Calculated properties

Crystal; Space group; Case; Method; Remark; Result
junction of (110)-oriented bcc tungsten with (001)-oriented B20-phase CoSi; -; lower crystal first, 8:3 ratio of surface cells, max. strain 1.9%, 10° between close-packed directions of adjacent crystals; r²SCAN; an idealized interface; "W–CoSi interlayer spacing (W bottom, CoSi top) 2.38 Å; shortest interfacial W–Si bond length, lower W to upper CoSi 2.41 Å; shortest interfacial W–Co bond length, lower W to upper CoSi 2.38 Å"
gas-phase dissociative ionization e⁻ + SnMe3Et → SnMe2Et⁺ + CH3 + 2 e⁻; -; -; PBE0-D3(BJ)//ωB97X-D3(BJ); not checked against measurements; thermochemical threshold at 0 K 9.10 eV
single Ru adatom at a type-A step edge (square microfacet) of Ru(0001) with every third edge atom replaced by Ag; -; -; GGA-PBEsol; "the adatom is metastable, as it's lower once it enters or rearranges the surface; the added element's arrangement is assumed"; adatom energy at the step bottom relative to the terrace -1.103 eV
zinc-blende AlP; F-43m; F on P's site, charge +2, F relaxed off the site, no free-carrier scattering, 1e20 defects/cm³, 300 K, relaxation-time approximation; HSE06 (partly with r2SCAN force constants) + T-matrix and Boltzmann transport; "the same calculation in r2SCAN missed its lab check on dopants that give free carriers; the defect's scattering is probably a little low"; "phonon frequency at 50% thermal conductivity accumulation 2.0 THz; MFP at the 50% point of the phonon thermal conductivity accumulation function 290 nm"
polar orthorhombic (Pca21) HfO2 with Ti on 12.5% of the cation sites; -; (001) film at +2% biaxial strain, one quasi-random Hf28Ti4O64 cell; r2SCAN+rVV10; not checked against measurements; "mean static k value at fixed strain 31.2; out-of-plane static dielectric constant at fixed strain 33.7; average ion-clamped dielectric constant ε∞ 4.94; εaa(0) at fixed strain, a being the long axis 22.8; static dielectric constant along b at fixed strain 37.2; static dielectric constant along the polar c axis at fixed strain 33.7"
cubic BN; -; interstitial Fe atom, +2 charge state, 1 × 10²⁰ defects per cm³, excluding phonon scattering by free carriers; HSE06 (partly with r2SCAN force constants) + T-matrix and Boltzmann transport; "the same calculation in r2SCAN missed its lab check on dopants that give free carriers; the defect's scattering is probably a little low; from a small supercell, whose images affect the defect strongly; rough, as a distortion around the defect is nearly unstable"; "mean defect-induced phonon scattering rate at 3 THz 210 ns⁻¹; mean defect-induced phonon scattering rate at 4 THz 700 ns⁻¹; mean defect-induced phonon scattering rate at 6 THz 120 ns⁻¹; mean defect-induced phonon scattering rate at 8 THz 77 ns⁻¹; mean defect-induced phonon scattering rate at 12 THz 270 ns⁻¹; mean defect-induced phonon scattering rate at 16 THz 190 ns⁻¹"
reaction [TiBr(OH)3(H2O)2] (distorted octahedral, S = 0) → [TiBr(OH)3(H2O)] (trigonal bipyramidal, S = 0) in water; -; balanced with H2O(l); ωB97M-V/SMD//B3LYP-D4 with no outer waters; not checked against measurements; standard Gibbs free energy change at 25 °C 10.7 kJ mol⁻¹
one V atom on free-standing monolayer 1H-WSe2 with one Se vacancy in the upper face; -; where it lands from above, in a periodic sheet of 80 atoms; r2SCAN+rVV10; -; "HOMO level, with the atom-side vacuum level as zero -4.94 eV; absolute LUMO level on the vacuum scale, atom side -3.78 eV"
zinc-blende GeSi; -; complex of an interstitial H atom and the Si vacancy, an ordered alloy, charge -2, spin 1/2, about Cs symmetry, nucleus: Ge with 4 Si at 2.41 to 2.43 Å, 4.17 Å from the atom with the most spin, mean of 2 alike; r2SCAN on HSE06 geometries; -; Voronoi atomic spin population ρ 0.030 electrons
amorphous InGaZnO4 (cooled at 3 K/ps); -; "O atom (bonded to 1 In, 1 Ga and 1 Zn; 3.69 Å from the defect) at interstitial H (charge -1; as a hydroxyl; nearest metals Ga at 2.5 Å, Zn at 2.5 Å, In at 2.6 Å, In at 2.6 Å and Zn at 3.3 Å)"; HSE06 on r2SCAN geometries; "such values missed their lab check; a learned potential made the glass; it may ionize in a larger cell; metals trap two of the electrons, and in HSE06 such forms are almost never as stable as charge +1"; C_Q(¹⁷O) 4.45 MHz
cleavage of hydrogen from surface-bound Ti(C2H5)I3, with Ti(C2H4)I3 and H both staying adsorbed, on Al3Ti(110) terminated by aluminum; -; -; rev-vdW-DF2; "this method missed its lab check; further bonds break past the saddle"; activation energy from the adsorbed reactant 0.90 eV
interstitial H in amorphous In-Ga-Zn oxide (In:Ga:Zn = 1:4:1); -; mean over sites; r²SCAN; "a learned potential made the glass; not checked against measurements; the RPA puts such levels lower in energy"; +1/-1 charge-state transition level measured downward from the CBM (non-hydride configurations excluded at -1) -0.76 eV
amorphous phase of In-Ga-Zn-O with 4:2:3 cation stoichiometry; -; "O atom (of a hydroxyl; neighbours In at 2.08 Å (which has 6 O), In at 2.18 Å (5 O), Zn at 2.27 Å (5 O); H at 1.010 Å; 1.01 Å from the defect) at interstitial H (charge +1; as a hydroxyl; nearest metals Zn at 2.5 Å, Zn at 2.5 Å, In at 2.5 Å, Ga at 2.8 Å and Ga at 2.8 Å)"; LAK ΔSCF on r2SCAN geometries; "a learned potential made the glass; without the cell's charged background, about 0.2 eV higher per unit of positive charge"; O 1s chemical shift in binding energy, referenced to the average of all O sites in the defect-free film 0.87 eV
pseudomorphically strained Zr thin film on an adsorbate-free Ti-terminated TiN(111) substrate; -; 3 ML coverage; r2SCAN+rVV10; the slab's magnetism may be an artefact; "work function Φ 4.42 eV; minimum interatomic distance between the first monolayer and substrate Ti 3.05 Å; unsigned Hirshfeld spin moment per atom in the outermost layer 0.52 Bohr magnetons; surface d-band center vs. EF, top layer 1.64 eV"
3C-CSi; F-43m; In dopant on a Si site; r2SCAN with HSE06 band edges; "a further charge may be stable; this method missed its lab check"; "highest stable charge state 0.00 e; minimum stable charge state -1 e"
adsorbed SiH3N(CH3)2 on Si-terminated NiSi2(111); -; -; rev-vdW-DF2; -; "nearest surface Si distance from adsorbate N 2.06 Å; r_max(C–N), adsorbate-internal bonds 1.50 Å; intramolecular N–Si bond length of the adsorbed species 1.83 Å; r_max(Si–H), adsorbate-internal bonds 1.50 Å"
reaction Mo(PhEt)2* + O* → Mo(PhEt)* + cyclo[C(CH2CH3)CHCH(O)CHCHCH]* on Mo(111); -; PhEt: ethylbenzene; optB88-vdW//rev-vdW-DF2; this method puts whole depositions too far uphill; energy change of the surface reaction, each species adsorbed on its own -2.34 eV
cluster of 5 Al atoms on graphene; -; energetically best mounded or standing shape; r2SCAN+rVV10; -; "minimum Al–Al distance within the cluster 2.40 Å; nearest-neighbor distance to a surface C atom 2.24 Å; net atomic charge summed over the cluster, Bader method 0.75 e; net Hirshfeld spin moment of the cluster 0.1 Bohr magnetons; cluster adhesion energy referenced to the unrelaxed gas-phase cluster in its supported shape (positive means bound) 0.80 eV"
non-crystalline SiO2 with 4.1 surface OH groups per square nanometer; -; "Mo(CO)6 adsorbed on a full inhibitor layer of butyltrihydroxysilane (bound by Si(nBu)(OH)3 + H* → SiC4H11O2* + H2O; 2.8 per nm²), at a gas pressure of 10 Pa, in a 1.45 nm² simulation cell"; transition-state theory on HSE06-D3(BJ)//r2SCAN+rVV10; "not checked against measurements; one patch of a glass that a learned potential made; the slab has a lower form; with estimated vibrations"; log10 of the equilibrium fractional coverage by the intact molecule at 250 °C, ignoring reactions -6.5
dissociation of adsorbed SiHBr into adsorbed SiBr and H on W(110); -; -; RPBE//rev-vdW-DF2; -; activation energy from the adsorbed reactant 0.03 eV
beta-N4Si3; -; complex of a B dopant on a Si site and a B dopant on a Si site, charge -1, spin 1/2, about Cs symmetry, nucleus: N with 1 B at 1.60 Å and 2 Si at 1.73 Å, 2.7 Å from the atom with the most spin, mean of 2 alike; DD-PBE0 on HSE06 geometries; -; "isotropic hyperfine parameter A_iso of ¹⁴N 3.08 MHz; axial part b of the ¹⁴N hyperfine interaction (A∥ = a_iso + 2b) 1.01 MHz; CQ(¹⁴N) -2.66 MHz; Voronoi atomic spin population ρ 0.015 electrons"
Al; Fm-3m; Mo_Al + O_i defect complex, 108-site supercell, pair separation 3.44 Å, 2 common host neighbors, O coordinated by 4 Al; r²SCAN; -; "relaxation volume change ΔV_rel on pairing 0.8 Å3; maximum displacement d_max of the host atoms 0.18 Å; Mo Bader charge -2.15 e; d_min(Mo-Al) 2.74 Å; displacement of Mo from the ideal lattice site 0.06 Å; O Bader charge -1.86 e"
cubic O3Sc2; -; complex of an interstitial H atom and a F dopant on an O site, most stable geometry for each charge state; HSE; not checked against measurements; "defect relaxation volume for q = 0 4.4 Å3; min. slope of formation energy vs. (001) biaxial tensile strain across orientational variants of the defect, charge 0 -64 meV/%; biaxial strain coefficient of the defect formation energy ((001) plane, tensile positive), highest value over all orientations, charge state 0 -48 meV/%; strain derivative of the defect formation energy for uniaxial stress along [110] (tensile strain positive), charge state 0, minimum over defect orientations -38 meV/%; strain derivative of the defect formation energy for uniaxial stress along [110] (tensile strain positive), charge state 0, maximum over defect orientations -5 meV/%"
clean Si(111)-2×2 with adatoms; -; band of the symmetric Si-H stretch of SiH3 bonded to Si (one mode per cell) at the reacting site after the step SiH4(g) → SiH3* + H* (at an adatom and the nearest rest atom (bare Si and bare Si)), simulation cell of 1.5 nm²; r2SCAN+rVV10; the product may have lower forms; "harmonic frequency 2190 cm⁻¹; Morse-estimated fundamental ν01 2112 cm⁻¹; harmonic vibrational frequency upon H-to-D isotopic substitution 1557 cm⁻¹"